Calculated properties

Ca3Rh4P4 (space group Immm) by r²SCAN → minimum Rh–P interatomic distance 2.27 Å, shortest P–P distance 2.28 Å, minimum Ca–P interatomic distance 2.99 Å, minimum Ca–Rh interatomic distance 3.04 Å
Hf2TiNiPd3As4 (space group Pm) by r²SCAN → minimum Ni–As interatomic distance 2.39 Å, minimum Pd–As interatomic distance 2.46 Å, minimum Ti–As interatomic distance 2.53 Å, minimum Hf–As interatomic distance 2.70 Å
triclinic C14H20N2NiO8S2 (space group P-1) by r²SCAN+rVV10 → minimum H–O interatomic distance 0.98 Å, minimum H–C interatomic distance 1.08 Å, minimum C–O interatomic distance 1.26 Å, minimum N–C interatomic distance 1.34 Å, shortest C–C distance 1.38 Å, minimum C–S interatomic distance 1.74 Å
monoclinic La-Ni-Au compound La3NiAu (space group C2/m) by r²SCAN → shortest Ni–Ni distance 2.68 Å, minimum La–Ni interatomic distance 2.76 Å, minimum La–Au interatomic distance 3.11 Å
monoclinic silver titanium vanadium sulfide Ag2TiV2S6 (space group C2/m) by r²SCAN → minimum V–S interatomic distance 2.33 Å, minimum Ag–S interatomic distance 2.36 Å, minimum Ti–S interatomic distance 2.42 Å
monoclinic La-Ir compound La7Ir5 (space group C2/m) by r²SCAN → minimum La–Ir interatomic distance 2.88 Å
monoclinic palladium uranium selenide PdUSe4 (space group P2/m) by r²SCAN+rVV10 → minimum Pd–Se interatomic distance 2.58 Å, minimum U–Se interatomic distance 2.72 Å
monoclinic Pb3Ge5Br16 (space group Cm) by r²SCAN+rVV10 → minimum Ge–Br interatomic distance 2.59 Å, minimum Pb–Br interatomic distance 2.91 Å
orthorhombic lanthanum aluminum germanide La3Al2Ge3 (space group Cmcm) by r²SCAN → minimum Al–Ge interatomic distance 2.57 Å, minimum La–Ge interatomic distance 3.12 Å
hexagonal Sr-Mg-Ag compound SrMg3Ag2 (space group P6/mmm) by r²SCAN → minimum Mg–Ag interatomic distance 2.86 Å, minimum Sr–Ag interatomic distance 3.34 Å
Ti4Mo2Au3C3 (space group C2/c) by r²SCAN → minimum Mo–C interatomic distance 2.04 Å, minimum Ti–C interatomic distance 2.09 Å, minimum Ti–Au interatomic distance 2.83 Å
triclinic C9H10AsNO4 (space group P-1) by r²SCAN+rVV10 → minimum As–O interatomic distance 1.66 Å